DFT results

compound; space group; case; method; energy relative to the unstrained cell [meV/atom]; mean in-plane stress, positive in tension [GPa]
TiSiC2; P-4m2; -1.6% biaxial strain in the (110) plane; LDA; 3.678; -3.333